* chromium niobate in I-4m2, no. 119: r2SCAN cell parameter a 3.899 Å, cell length c 9.467 Å, calculated density 4.820 g/cm^3, average nearest-neighbor distance 1.979 Å, minimum first-shell distance around O 1.973 Å, d_max from O to its first coordination shell 2.003 Å
* 1T-hafnium diselenide, +2.4% shear strain between [11-20] and [0001]: rev-vdW-DF2 (remark: doubtful) electron effective mass 0.44 m_e
* Li₂TaNbO₆ in R3, no. 146, +2.25% biaxial strain in the (0001) plane: PBE cell volume per atom 11 A^3/atom
* ordered Mg₀.₅Zn₀.₅Te in P-4m2, no. 115: PBEsol cell parameter a 4.401 Å, cell length c 6.323 Å, calculated density 4.677 g/cm^3, average nearest-neighbor distance 2.680 Å, minimum first-shell distance around Zn 2.650 Å, d_max from Zn to its first coordination shell 2.650 Å